ωB97M-V//r²SCAN+rVV10 gives the reaction SiMe3(NHSiMe3) → SiMe3* + NHSiMe3* (with one of the surface's OH pulled off it and onto the Si, so that the unit has no bond to the surface; SiMe3(NHSiMe3) = hexamethyldisilazane) on amorphous HfO$_2$ with 6.7 OH/nm² (1.19 nm² of surface per supercell) (remark: r2SCAN+rVV10 missed its lab check on barriers; one patch of a glass that a learned potential made) an energy barrier with respect to the adsorbed state of 1.11 eV and a transition-state energy relative to the separated reactants of -0.03 eV. r²SCAN+rVV10 gives the reaction Ru(tmm)(CO)3 → Ru(tmm)(CO)2* + CO* (Ru(tmm)(CO)3 = tricarbonyl(trimethylenemethane)ruthenium) at a full inhibitor layer of phenylphosphonic acid (bound by PhPO3H2 → PC6H6O3* + ½ H2; 4.5 per nm²), less one molecule per cell, on bare TiN(100) (1.78 nm² cell) (remark: not checked against measurements) a ΔE$_r$ for forming the adsorbed products from the non-interacting reactants of 0.10 eV.